{"formula": "solid Fe(C12H13)(C5H5) (C12H13 has SMILES C1=CC(CCc2ccc[cH-]2)=CC1)", "case": "molecular crystal, space group P21/c, 4 formula units per primitive cell, an ordered model of a disordered crystal", "xc": "rev-vdW-DF2", "average Fe-C bond distance [Å]": 2.036, "shortest intermolecular hydrogen–hydrogen contact distance [Å]": 2.07, "shortest C···H contact between neighbouring molecules [Å]": 2.70, "shortest intermolecular carbon–carbon contact distance [Å]": 3.50, "shortest Fe···C contact between neighbouring molecules [Å]": 4.20}
{"formula": "solid Fe(C5F5)(C5H5) (C5F5 has SMILES Fc1c(F)c(F)[c-](F)c1F)", "case": "molecular crystal, space group P21/m, 2 formula units per primitive cell", "xc": "rev-vdW-DF2", "average Fe-C bond distance [Å]": 2.024, "shortest intermolecular carbon–carbon contact distance [Å]": 3.35, "shortest F···H contact between neighbouring molecules [Å]": 2.51, "shortest F···C contact between neighbouring molecules [Å]": 3.12, "shortest Fe···F contact between neighbouring molecules [Å]": 4.03}